Calculated properties

When the O atom (of those within 4 Å) whose 1s level changes most at an O vacancy (charge 0) in amorphous In-Ga-Zn oxide (In:Ga:Zn = 10:1:1) is calculated with HSE06 on r2SCAN geometries (remark: such values missed their lab check; a learned potential made the glass; most sites may ionize in a larger cell; some sites include a lasting rearrangement of the glass), the size of the quadrupole coupling C_Q of ¹⁷O (mean over 14 sites) is 3.30 MHz, the size of the quadrupole coupling C_Q of ¹⁷O (lowest of 14 sites) is 1.13 MHz, the size of the quadrupole coupling C_Q of ¹⁷O (highest of 14 sites) is 6.25 MHz, the scatter (1σ) of the size of the quadrupole coupling C_Q of ¹⁷O (over 14 sites) is 1.68 MHz, the size of the quadrupole coupling C_Q of ¹⁷O (mean over the 3 sites where it's bonded to 2 In and 1 Ga) is 4.87 MHz and the size of the quadrupole coupling C_Q of ¹⁷O (mean over the 5 sites where it's bonded to 4 In) is 2.27 MHz.

We ran r²SCAN on the O atom (of those within 4 Å) whose 1s level changes most at interstitial H (charge -1) in a-In–Ga–Zn–O with cation ratio In:Ga:Zn = 1:3:2 (remark: such values missed their lab check; a learned potential made the glass; some sites aren't minima in HSE06; some sites include a lasting rearrangement of the glass; most sites probably have a lower form) and found that its size of the quadrupole coupling C_Q of ¹⁷O (mean over 20 sites) is 4.16 MHz, its size of the quadrupole coupling C_Q of ¹⁷O (lowest of 20 sites) is 1.78 MHz, its size of the quadrupole coupling C_Q of ¹⁷O (highest of 20 sites) is 6.44 MHz, its scatter (1σ) of the size of the quadrupole coupling C_Q of ¹⁷O (over 20 sites) is 1.38 MHz, its size of the quadrupole coupling C_Q of ¹⁷O (mean over the 7 sites where it's bonded to 2 Ga and 1 Zn) is 5.36 MHz and its size of the quadrupole coupling C_Q of ¹⁷O (mean over the 4 sites where it's bonded to 1 In, 1 Ga and 1 Zn) is 4.36 MHz.